| Compound | Symmetry | Case | Functional | Phonon frequency below which 50% of the heat is carried [cm⁻¹] | Phonon frequency below which 90% of the heat is carried [cm⁻¹] |
|---|---|---|---|---|---|
| CuZn2MnS4 | I-42m | at 300 K | r²SCAN | 45 | 82 |